DFT results

DFT-PBEsol predicts that ordered Ge₀.₅Si₀.₅C (#160) has a theoretical energy gap of 0.20 eV.
HSE03 predicts that YScB₂O₆ (#148) (biaxially strained by +1% in the (0001) plane) has a theoretical energy gap of 6.22 eV.
DFT-PBE predicts that MoSiC₂ (#156) (biaxially strained by -1.5% in the (0001) plane) has a theoretical energy gap of 0.00 eV.
hybrid DFT (HSE06) predicts that brookite (TiO₂) (biaxially strained by +1.5% in the (100) plane) has a theoretical energy gap of 3.91 eV. Experimentally, unstrained TiO2 (brookite, Pbca) has a band gap of 3.1 eV.